DFT results

harmonic transition-state theory on optB88-vdW//rev-vdW-DF2 run on Ta(CO)₂* → Ta(CO)* + CO* on Si-terminated TaSi₂(101̄2) (remark: the same calculation in rev-vdW-DF2 missed its lab check on barriers; the surface itself rearranges; the barrier may be too low, as DFT didn't follow the whole path) finished: log10 k_b (s⁻¹ per site, unit coverages) at 300 °C = 7.3
LAK on r2SCAN geometries run on amorphous InGaZnO4, O atom (bonded to 1 In, 1 Ga and 2 Zn; 2.89 Å from the defect) at interstitial H (charge +1; as a hydroxyl; nearest metals In at 2.5 Å, Ga at 2.6 Å, Ga at 2.7 Å, Zn at 2.7 Å and In at 3.0 Å) (remark: such values missed their lab check; a learned potential made the glass) finished: C_Q (e²qQ/h) of ¹⁷O = 1.72 MHz
r²SCAN run on Co at the Σ5 (310)[001] symmetric tilt grain boundary in fcc Rh, substituting on the most open Rh site, one solute atom per 0.91 nm² (remark: this method missed its lab check) finished: energy of the segregated solute minus that of the solute on a substitutional site in bulk Rh = 0.06 eV
rev-vdW-DF2 run on carbon-depositing step CNH* → NH* + C* on aluminum-terminated RuAl(100) (remark: not checked against measurements) finished: reaction energy E_rxn, non-interacting separate adsorbates = 0.27 eV
r2SCAN-D4//ωB97X-D3(BJ) run on POCl⁻ formation by electron attachment to gas-phase POCl₂ with loss of a neutral chlorine atom (remark: not checked against measurements) finished: thermochemical threshold at 0 K = 0.49 eV
B3LYP-D4/C-PCM run on aqueous cleavage of the Si-C bond of Si(OH)3-C2H5 (a cluster model of a low-k film, as made or after a plasma) by HF, 3 further explicit waters, etchant at 1 mol/L, associative path (remark: this method missed its lab check) finished: free-energy increase ΔG at 25 °C between the two states identified by ωB97M-V as setting the barrier = 182.2 kJ mol⁻¹
r2SCAN+rVV10 run on Pca2₁ Hf₀.₅Zr₀.₅O₂ with Sc on 12.5% and Nb on 12.5% of the cation sites, stress-free, one quasi-random Hf12Zr12Sc4Nb4O64 cell, uniform polarization reversal with the polar and spacer layers swapping roles finished: average anion displacement relative to the cations = 0.574 Å, effective charge of an anion over its travel = -1.97 e
TASK on r2SCAN geometries run on P-4m2 Si₃Ge with 7.5×10²⁰ Ga atoms/cm³ occupying 2.08% of the Si positions, ordered alloy, periodic array of neutral dopants, site beside 2 Si and 2 Ge, at the undoped r2SCAN lattice, site symmetry mm2, no spin-orbit coupling (remark: not checked against measurements; another form is close in energy, and other methods may prefer it) finished: distance of E_F below the VB edge (undoped host, equal number of holes, jellium countercharge) = 0.317 eV
HSE06-D3//r2SCAN+rVV10 run on ZnCl₂ on the bare (111) surface of bixbyite In₂O₃, coverage 0.56 per nm², intact (remark: not checked against measurements) finished: adsorption energy (negative if bound) = -2.38 eV
r2SCAN+rVV10 run on Gd-doped monoclinic Hf₀.₅Zr₀.₅O₂ (P21/c) with Gd on 6.25% of cation sites and charge-compensating vacancies on 1.56% of O sites, clamped to the polar phase's (001) plane at +3% biaxial strain, in its own lowest orientation, one quasi-random Hf15Zr15Gd2O63 cell finished: ρ = 7.790 g/cm³, effective polar phonon wavenumber = 334 cm^-1
GGA-PBEsol run on cubic BAs [F-43m], interstitial Si, charge +2 (remark: from a small supercell, whose images affect the defect strongly) finished: interatomic separation r(Si-B) for the 4 B atoms closest to Si = 2.08 Å, Si–B stretching force constant for the 4 nearest B neighbors = 5.2 eV/Å², interatomic separation r(Si-As) for the 6 As atoms closest to Si = 2.55 Å, Si–As stretching force constant for the 6 nearest As neighbors = 5.8 eV/Å²
transition-state theory on r2SCAN+rVV10 run on bare TiC(100), butanethiol adsorbed, 1.21 nm² cell, gas at 10 Pa (remark: not checked against measurements) finished: log10 θ_mol,eq (fractional, non-reactive) at 250 °C = -4.2
rev-vdW-DF2 run on CH₃N(CH₃)CH₂CHN(CH₃)CH₃ on Co(0001) (remark: this method missed its lab check) finished: energy of formation from CH₄(g), NH₃(g) and H₂(g) = 4.60 eV
optB88-vdW//rev-vdW-DF2 run on CH2CHCHCH2 adsorbed on Ir(211) (remark: the same calculation in rev-vdW-DF2 missed its lab check) finished: adsorption energy E_ads (negative = bound) = -3.26 eV, E_f (vs. CH₄(g), H₂(g)) = 1.45 eV
ωB97M-V//ωB97X-D3(BJ) run on gaseous AuF2, name: gold difluoride (remark: not checked against measurements) finished: adiabatic ionization potential = 12.05 eV, VEA = 4.07 eV, vertical detachment energy (VDE) of the anion = 4.45 eV
BEEF-vdW on rescaled rev-vdW-DF2 geometries run on B in place of one Ru atom 0.3 Å below the Ru(10-11) surface (remark: the same calculation in rev-vdW-DF2 missed its lab check on pure metals) finished: substitution energy E_sub with BH₃ gas minus 3/2 H₂ as the B reservoir and solid Ru as the Ru reservoir = -0.48 eV, energy of segregation from the corresponding site 4.4 Å deep to this site (negative if favorable) = -1.52 eV
r²SCAN run on wurtzite GaN with Zn on 8.33% of the cation sites and Sn on 8.33% of the cation sites, stress-free, one quasi-random Ga40Zn4Sn4N48 cell, single domain (remark: the same calculation in r2SCAN+rVV10 missed its lab check) finished: piezoelectric coefficient d33 = 3.2 pm/V, piezoelectric coefficient d31 = -1.6 pm/V, piezoelectric coefficient d15 = -3.4 pm/V, d33,f of a substrate-clamped film along the c axis = 2.35 pm/V
B2GP-PLYP-D3(BJ)//ωB97X-D3(BJ) run on gas-phase dissociative electron attachment e⁻ + c-C4H2F6 → C4H2F5 (SMILES F[C]1CC(F)(F)C1(F)F) + F⁻, parent molecule: 1,1,2,2,3,3-hexafluorocyclobutane (remark: not checked against measurements) finished: thermochemical threshold at 0 K = 1.61 eV
HSE06 on r2SCAN geometries run on amorphous In-Zn oxide (In:Zn = 1:3), O atom (bonded to 1 In and 3 Zn at 1.89 to 2.22 Å), defect-free, quenched sample 2 (remark: such values missed their lab check; a learned potential made the glass) finished: C_Q (e²qQ/h) of ¹⁷O = 1.79 MHz
scalar-relativistic Hartree-Fock run on pair of neutral Ti and Pd atoms in vacuum, lowest electronic state found, relative to the separate atoms (remark: not checked against measurements) finished: pair potential V(r) at r = 0.6 Å = 978.3 eV, pair potential V(r) at r = 0.7 Å = 546.1 eV, pair potential V(r) at r = 0.8 Å = 313.3 eV, pair potential V(r) at r = 0.9 Å = 187.3 eV, pair potential V(r) at r = 1 Å = 115.9 eV, pair potential V(r) at r = 1.1 Å = 73.13 eV
harmonic transition-state theory on r2SCAN+rVV10//rev-vdW-DF2 run on AlCl(ad) + H(ad) → Al(ad) + HCl(ad) on Al/Ir-terminated IrAl(110) (remark: the same calculation in rev-vdW-DF2 missed its lab check on barriers) finished: log10(k_f/s⁻¹) at 200 °C, per site at unit coverages = -15.8, log10(k_f/s⁻¹) at 300 °C, per site at unit coverages = -10.8, log10(k_f/s⁻¹) at 400 °C, per site at unit coverages = -7.3, log10 k_b (s⁻¹ per site, unit coverages) at 300 °C = 12.4
GGA-PBEsol run on otherwise H-terminated Si(001)-2×1, band of the antisymmetric Si-H stretch of SiH2 bonded to Cl and Sn (one mode per cell) at the reacting site after the step SiH2Cl2(g) → SiH2Cl* + Cl* (at the two atoms of one dimer (bare Si and bare Sn)), 2.4 nm² cell (remark: the product may have lower forms) finished: average length of the stretching bonds = 1.497 Å
HISS run on O-site N with added H close to the a-Al₂O₃/a-InGaZn₄O₇ interface, 6.4 Å into the amorphous InGaZn4O7 from interface 1 (remark: one site in one model; includes a wider rearrangement of the stack; its depth differs with its charge; not checked against measurements) finished: H binding energy at fixed charge state q = +3 (free-atom reference, positive = bound) = 4.11 eV, H binding energy with E_F at midgap of a-InGaZn₄O₇ (free-atom reference, positive = bound) = 4.07 eV
r2SCAN on r2SCAN+rVV10 geometries run on OH-terminated m-HfO₂(1̄11) (terminal OH: 2.3 nm⁻², bridging OH: 2.3 nm⁻²), C atom (in C2H5Zn; bonded to 3 H and C) of the adsorbed product of the step O-H* + ZnEt2 → O-ZnEt* + C2H6, coverage 0.76 per nm² (remark: the product may have lower forms) finished: ground-state QTAIM charge of C = 0.04 e, Bader charge on C in the core-hole state, including the charge of the hole = -1.09 e, increase in the adsorbate's Bader electron population with the core hole (an overestimate of the charge transfer) = 0.13